Computed values

crystal & symmetry & functional & density of states at the Fermi level [per eV per atom] \\
\hline
Ca-In-Ga compound CaIn$_{6}$Ga$_{2}$ & C2/m, #12 & r2SCAN & 0.37 \\
La2Rh4GaAs3 & P-4m2 & r2SCAN & 0.63 \\
strontium rhodium germanide (SrRh$_{4}$Ge$_{6}$) & I$\bar{4}$2m, #121 & r2SCAN & 0.20 \\
Ca-La-Pt-Cu compound CaLaPtCu & Amm2, #38 & r2SCAN & 0.69 \\
Y-Sc-Pd-Au compound YScPdAu & Amm2, #38 & r2SCAN & 0.60 \\
Nb-Pt-In compound Nb$_{12}$Pt$_{3}$In & Pmmm, #47 & r2SCAN & 1.17 \\
Y$_{4}$GeSb$_{2}$As & P2/m, #10 & r2SCAN+rVV10 & 0.33 \\
Y$_{6}$Si$_{2}$TeS$_{3}$ & C2/m, #12 & r2SCAN & 0.28 \\